crystal  space group  case  theory  remark  result
pair of neutral Ni and Hg atoms in vacuum  -  spin-polarized (unrestricted), lowest state found  scalar-relativistic MP2  unlike r2SCAN's  net number of unpaired spins (0.9 Å apart) 0.00; net number of unpaired spins (2.2 Å apart) 0.00
low-density a-InGaZnO4 model with ρ = 4.75 g·cm⁻³  -  O atom (bonded to 1 In, 1 Ga and 1 Zn; 3.67 Å from the defect) at interstitial H (charge -1; as a hydroxyl; nearest metals Ga at 2.4 Å, Zn at 2.6 Å, In at 2.8 Å, Zn at 3.3 Å and Zn at 3.4 Å)  r²SCAN  such values missed their lab check; a learned potential made the glass; metals trap two of the electrons, and in HSE06 such forms are almost never as stable as charge +1; includes a lasting rearrangement of the glass  quadrupole coupling C_Q of ¹⁷O 4.66 MHz; field-gradient asymmetry η 0.57
zinc-blende gallium(III) arsenide  F-43m  V_Ga, charge -1, spin 1, about C3v symmetry, nucleus: As with 3 Ga at 2.44 to 2.46 Å, with the most spin, mean of 3 alike  DD-PBE0 on HSE06 geometries  probably depends on the cell's size; rough, as it's sensitive to the k-mesh  quadrupole coupling eQVzz/h of ⁷⁵As 35.2 MHz
H2O2 on the Si(100)-(2×1):F surface, one F on every dimer atom  -  0.85 intact molecules per nm²  HSE06-D3//r²SCAN+rVV10  not checked against measurements; at best metastable, as a reacted form is lower in r2SCAN+rVV10  adsorption energy (negative if bound) -0.35 eV
Pt adatom on free-standing 1H-MoSe2 monolayer with a MoSe_6 vacancy, one Mo removed with all six nearest Se  -  -  r²SCAN+rVV10  not checked against measurements; the empty opening is metastable; the atom falls into the opening, which then holds it; leaving the opening costs more  barrier to pass through the sheet from where it lands 0.00 eV
surface reaction SiH2Cl2(ads) → SiHCl2(ads) + H(ads) on CoSi(100) (Co/Si termination, Co precoverage 20.5 nm⁻²)  -  1.17 nm² surface supercell  harmonic transition-state theory on RPBE//rev-vdW-DF2  the saddle is mainly another motion than the bond's breaking; further bonds break past the saddle  log10 of the reaction probability per collision from the gas (300 °C) -7.2
Ge at the Σ9 (221)[1-10] symmetric tilt grain boundary in fcc Cu  -  one solute atom per 0.77 nm²  r²SCAN  this method missed its lab check  segregation energy from a substitutional site in bulk Cu (negative if bound) (most stable site) -0.25 eV
rutile TiO2 with 2 W for Ti and 1 Ti vacancy in 8 formula units  -  lowest arrangement found, stress-free, space group C2/m, the ideal rutile cell's axes a ≤ b  PBEsol  not checked against measurements  lattice constant a 4.645 Å; lattice constant b 4.645 Å; lattice constant c 2.950 Å; volume per formula unit 31.83 Å³; largest deviation of a cell angle from 90° 0.2 degrees
β-Si3N4(0001) with 6.0 F and 6.0 NH per nm², after adsorbing 5.3 HF per nm²  -  1.50 nm² cell  r²SCAN+rVV10  a rebuilt layer, which a real surface needn't reach  mean Bader charge before the modification (surface N bonded to 1 H of the added atoms) -2.42 e; mean Bader charge after the modification (surface N bonded to 1 H of the added atoms) -2.04 e; mean length of the intact back bonds to Si before the modification (surface N bonded to 1 H of the added atoms) 1.728 Å; mean length of the intact back bonds to Si after the modification (surface N bonded to 1 H of the added atoms) 1.687 Å
the reaction CCHCHCCHO* → CCHCHC* + HCO* on Ir(111)  -  -  harmonic transition-state theory on optB88-vdW//rev-vdW-DF2  the same calculation in rev-vdW-DF2 missed its lab check on barriers  log10 of the forward rate constant in s⁻¹ (200 °C) 5.5; log10 of the forward rate constant in s⁻¹ (300 °C) 6.8; log10 of the forward rate constant in s⁻¹ (400 °C) 7.7; log10 of the backward rate constant in s⁻¹ (300 °C, per site at unit coverages) 3.9
the reaction SiBrCl* → SiCl* + Br* on Si-terminated tetragonal WSi2(112)  -  -  rev-vdW-DF2  this method missed its lab check  activation barrier from the adsorbed reactant 0.17 eV
4H-SiC  P63mc  Ta on Si's site, in its lowest form at each charge  r²SCAN  not checked against measurements  relaxation volume (charge 0) 8.4 Å³; slope of the formation energy with tensile biaxial strain in the (001) plane (charge 0) -279 meV/%; slope of the formation energy with tensile strain under uniaxial stress along [100] (charge 0, minimum over orientations) -118 meV/%; slope of the formation energy with tensile strain under uniaxial stress along [100] (charge 0, maximum over orientations) -99 meV/%
m-hafnium dioxide  -  F_i–H_i center, charge +1, spin 1/2, about C1 symmetry, nucleus: Hf with 7 O at 2.04 to 2.24 Å, 4.25 Å from the atom with the most spin  HSE06  the isotropic part lacks core polarization  principal ¹⁷⁷Hf hyperfine value (smallest in size) 8.23 MHz; principal ¹⁷⁷Hf hyperfine value (middle in size) 8.32 MHz; principal ¹⁷⁷Hf hyperfine value (largest in size) 16.1 MHz
solid Cu(S2CNMe2)2  -  molecular crystal, space group C2/c, 4 formula units per primitive cell  rev-vdW-DF2  this method missed its lab check on differences between like compounds; probably too high, as the crystal has no thermal expansion or disorder; a very soft mode may overstate the entropy and pressure  sublimation entropy at 298 K and 1 bar 249 J/(mol K)
gaseous Si(OMe)  -  name: methoxosilicon  ωB97M-V//ωB97X-D3(BJ)  not checked against measurements  vertical ionization energy 6.53 eV; adiabatic ionization energy 6.03 eV; vertical electron affinity 0.21 eV; adiabatic electron affinity 0.36 eV; anion vertical detachment energy 0.51 eV
perovskite SrTiO3 with 4 Sr replaced by Ca in a supercell of 8 formula units  -  one quasi-random cell, (001) film clamped to the lattice of SrMoO3, space group Pm, pseudocubic axes a ≤ b  LDA  not checked against measurements; the perovskite cell's tilts and polarity may come from its cation order; for one orientation of the dopants; omits the quantum motion that keeps real SrTiO3 non-polar; includes local shifts around the defects  mean polar displacement of Ti along a 0.178 Å; mean polar displacement of Ti along b 0.105 Å; mean polar displacement of Ti along c 0.000 Å
amorphous SiO2 surface bearing 4.1 OH groups per nm²  -  reaction O-[C2H6ClSi]* + MoO2Cl2 → O-MoOCl2(O[C2H6ClSi])* at a full inhibitor layer of dichlorodimethylsilane (bound by SiMe2Cl2 + H* → SiC2H6Cl* + HCl; 2.8 per nm²), 1.45 nm² surface unit cell  HSE06-D3(BJ)//r²SCAN+rVV10  not checked against measurements; one patch of a glass that a learned potential made; the slab has a lower form  transition-state energy (relative to the separated reactants) 1.18 eV; activation barrier (from the adsorbed state) 1.74 eV; reaction energy (from the separated reactants to the adsorbed products) -0.41 eV
elementary step HCOOH* + O* → HCOO* + OH* on Mo(321)  -  -  RPBE//rev-vdW-DF2  -  activation barrier from the separately adsorbed reactants 0.40 eV
amorphous In-Ga-Zn-O (In:Ga:Zn = 3:2:1)  -  O vacancy (charge +1; the missing O was bonded to 1 In and 2 Ga; nearest metals In at 2.1 Å, Ga at 2.2 Å, Ga at 2.4 Å, Ga at 3.2 Å and In at 3.8 Å)  LAK on r²SCAN geometries  not checked against measurements; a learned potential made the glass; this form is never the stable one in HSE06  standard deviation of the whole ESR pattern from In, Ga and H hyperfine splittings 131.8 mT; standard deviation of the whole ESR pattern from In, Ga and H hyperfine splittings (without the nucleus that adds most) 10.9 mT; participation ratio of the spin (as a share of a cell of about 170 atoms) 0.025
layered hexagonal phase of Al0.75Sc0.25N with an yttrium cation fraction of 8.33%, constrained to stay flat  -  epitaxially strained to the (0001) plane of the wurtzite phase at -1% biaxial strain, single Al32Sc12Y4N48 SQS  PBEsol  not checked against measurements  energy relative to the wurtzite film 296.4 meV per formula unit
AlHI2 adsorbed on the Al/Ni termination of NiAl(110)  -  -  RPBE//rev-vdW-DF2  the same calculation in rev-vdW-DF2 missed its lab check  adsorption energy (negative if bound) -1.26 eV; formation energy (against Al(s), HI(g) and H2(g)) -2.71 eV
CHCC(a) → CH(a) + C2(a), RhAl(110), Al/Rh termination  -  -  rev-vdW-DF2  -  C-C distance in the transition state (breaking bond) 2.03 Å; magnitude of the transition state's imaginary frequency (rigid slab) 447 cm-1; net Bader charge on the adsorbate in the transition state -1.72 e; zero-point correction to the forward barrier -0.07 eV
gaseous Ti(SiH3)(OMe)3⁺  -  doublet, rearranged, cation of: trimethoxo(silyl)titanium  ωB97X-D3(BJ)  -  zero-point energy 4.185 eV
EtSH adsorbed on TiN(111), with a full layer of O in the places of the next N, and H on one O in three  -  1.08 intact molecules per nm²  r²SCAN+rVV10  not checked against measurements; an idealized termination  adsorption energy (negative if bound) -0.69 eV